{"formula": "AlBP₂", "sg": "P3̄m1", "case": "at 1 GPa", "xc": "PBE+D3(BJ)", "mean density of states in a window of roughly ±0.2 eV centred on EF [states/eV per atom]": 0.295}